First-principles data

tetragonal MnPtCu2 (I4/mmm, tetragonal) (uniaxially strained by +4.5% along [110]) was studied in r2SCAN meta-GGA, where its net spin moment equals 1.09 Bohr magnetons per atom.

trigonal MnGe2SeTe2 (P3m1, trigonal) was studied in SCAN+rVV10 (remark: not the ground state), where its net spin moment equals 0.83 Bohr magnetons per atom.

As measured, unstrained MnNi3 (Cu3Au type, Pm-3m) has a saturation moment per atom of 1.1 μB (0 K, ordered). Within optB88-vdW, L12 MnNi3 (Pm-3m) (-2% uniaxial strain along [110]) is found to have a net spin moment of 1.17 Bohr magnetons per atom.

monoclinic RuCo2Ni2 (C2/m, monoclinic) was studied in r2SCAN meta-GGA, where its net spin moment equals 1.06 Bohr magnetons per atom.

ErCu4Zn (F-43m) (on the lattice of ScCu4Zn) was studied in OFR2, where its net spin moment equals 0.45 Bohr magnetons per atom.

Within GGA-PBEsol, trigonal FeMo3Al2 (P3m1, trigonal) (remark: not the ground state) is found to have a net spin moment of 0.27 Bohr magnetons per atom.

cubic Ti2MoNi (Fm-3m, cubic) (cell parameters taken from Ti2MoAl) was studied in AM05, where its net spin moment equals 0.00 Bohr magnetons per atom.

cubic Ba2GdTaO6 (barium gadolinium tantalum oxide) (Fm-3m, cubic) was studied in PBEsol+SOC, where its net spin moment equals 0.70 Bohr magnetons per atom.

Within DFT-LDA, TiFeNiAl (F-43m) (+4.5% biaxial strain in the (001) plane) is found to have a net spin moment of 0.00 Bohr magnetons per atom.

rhombohedral CoPtH6 (R-3, rhombohedral) was studied in mBEEF, where its net spin moment equals 0.12 Bohr magnetons per atom.

Within GGA-PBEsol, cubic CrAl (Pm-3m, cubic) (remark: not the ground state) is found to have a net spin moment of 1.31 Bohr magnetons per atom.

tetragonal GdIr2Ga2 (I4/mmm, tetragonal) (uniaxially strained by -2% along [001]) was studied in r2SCAN meta-GGA, where its net spin moment equals 1.45 Bohr magnetons per atom.

Within HSE06 hybrid DFT, Co8N (Fm-3m) (+3% shear strain between [001] and [110]) (remark: doubtful: the cells may be in different spin or electronic states, so their differences needn't come from the stated change) is found to have a net spin moment of 1.68 Bohr magnetons per atom.

Within DFT-LDA, cubic TiOsCoGa (F-43m, cubic) (cell parameters taken from TiFeCoGa) is found to have a net spin moment of 0.00 Bohr magnetons per atom.

monoclinic ordered Fe2Ga2Si0.5Ge0.5 (C2/m, monoclinic) was studied in GGA-PBEsol (remark: not the ground state), where its net spin moment equals 0.47 Bohr magnetons per atom.

rhombohedral TiVMo2O6 (R3, rhombohedral) was studied in WC (remark: doubtful), where its net spin moment equals 0.10 Bohr magnetons per atom.

Mn2AlB2 MAB phase (Cmmm) (-1% uniaxial strain along [100]) was studied in r2SCAN+rVV10, where its net spin moment equals 0.19 Bohr magnetons per atom.

MnSe (I-4m2) was studied in LDA+U, where its net spin moment equals 0.00 Bohr magnetons per atom.

Within GGA-PBEsol, monoclinic Co2Fe3 (C2/m, monoclinic) (+1.2% isotropic strain within the (001) plane) is found to have a net spin moment of 2.24 Bohr magnetons per atom.

Within DFT-LDA, LaCo2In2B (P4/mmm) is found to have a net spin moment of 0.23 Bohr magnetons per atom.

rhombohedral Ni4Ag (R-3m, rhombohedral) (cell parameters taken from Pd4Ag) was studied in WC, where its net spin moment equals 0.56 Bohr magnetons per atom.

Within r2SCAN meta-GGA, MnPbO3 (R-3) is found to have a net spin moment of 0.00 Bohr magnetons per atom.

Within GGA-PBEsol, tetragonal Na2MnSnS4 (I-4, tetragonal) (+1% isotropic strain within the (001) plane) (remark: doubtful: it relaxed to a cell whose proportions differ from the given one's by over 8%) is found to have a net spin moment of 0.00 Bohr magnetons per atom.

hexagonal GdCuO2 (P63/mmc, hexagonal) was studied in DD-r2SCANH, where its net spin moment equals 1.75 Bohr magnetons per atom.